Calculated properties

Task: estimate the r2SCAN result for the (110) surface of NbWGe4 (C2/m) (12.4 Å film).
Answer: work function 4.9 eV

Q: What does HSE06 give for the (010) surface of Sc5Se4S (Immm) (5.3 Å film)?
A: The work function is 3.3 eV.

Q: What does HSE06 give for the (100) surface of Ni3GeSe4 (I-42m) (13.4 Å film)?
A: The work function is 5.0 eV.

Task: estimate the OFR2 result for the (0001) surface plane of Ni2AuSn2Sb2 (No. 166) (8.8 Å film).
Answer: work function 4.5 eV

Task: estimate the HSE03 result for the (101) surface plane of TiPd3Zn2 (No. 123) (11.0 Å film).
Answer: work function 4.2 eV

Task: estimate the r2SCAN result for the (110) surface plane of CaY2Cu (No. 123) (4.9 Å film).
Answer: work function 2.9 eV

Task: estimate the r2SCAN result for the (100) surface plane of Ti2Nb5Mo (No. 139) (6.8 Å film).
Answer: work function 4.7 eV

Q: What does r2SCAN give for the (100) surface of NiAuSn3 (P21/c) (13.1 Å film)?
A: The work function is 4.5 eV.

Q: What does r2SCAN+rVV10 give for the (10-11) surface plane of mu-Ta6Ni7 (4.1 Å film)?
A: The work function is 4.3 eV.

Task: estimate the LDA result for a sheet of Bi3Se4 (R-3m) (1 layer) (remark: doubtful).
Answer: work function 4.7 eV

Task: estimate the rev-vdW-DF2 result for the (110) surface plane of Ca2HgSn (No. 225) (16.0 Å film) (remark: doubtful: the k-mesh, or the interpolation on it, may be too coarse).
Answer: work function 3.4 eV

Task: estimate the r2SCAN+SOC result for the (110) surface plane of BaSr2In3 (No. 123) (8.6 Å film).
Answer: work function 3.1 eV

Q: What does LDA give for a two-dimensional (2D) nanosheet of Ta2S (No. 129) (1 layer) (remark: doubtful)?
A: The work function is 4.1 eV.

Q: What does SCAN+rVV10 give for the (10-10) surface plane of Sr2CaAg6 (No. 191) (21.2 Å film)?
A: The work function is 3.4 eV.

Q: What does r2SCAN give for the (001) surface of PdAgF4 (P21/c) (8.4 Å film)?
A: The work function is 7.0 eV.

Q: What does PBEsol give for a (110) surface slab of ordered LaAs0.5Sb0.5 (about 9 Å thick ({100} on the underlying cubic axes), with Lu for the outermost La) (remark: doubtful)?
A: The work function is 4.4 eV.

Task: estimate the HSE06 result for the (010) surface of SrZn2Al5 (Immm) (11.0 Å film).
Answer: work function 4.1 eV

Q: What does r2SCAN give for the (110) surface plane of CrAl (No. 129) (12.6 Å film)?
A: The work function is 4.7 eV.

Q: What does r2SCAN give for the (101) surface plane of MnFe2Al3 (No. 123) (8.1 Å film) (remark: doubtful)?
A: The work function is 4.2 eV.

Q: What does r2SCAN give for the (100) surface plane of Ta2NbGe2 (No. 127) (3.4 Å film)?
A: The work function is 4.4 eV.

Task: estimate the LDA result for the (10-10) surface plane of NbIrCo (No. 194) (10.9 Å film).
Answer: work function 3.6 eV

Task: estimate the r2SCAN result for a (100) surface slab of CaZnGa3 (about 8 Å thick, with Eu for the outermost Ca).
Answer: work function 3.9 eV

Task: estimate the WC result for the (0001) surface of Ag3Sn (P63/mmc) (4.7 Å film).
Answer: work function 4.4 eV

Task: estimate the PBEsol result for the (10-10) surface plane of YbNiAl (No. 189) (11.4 Å film).
Answer: work function 3.0 eV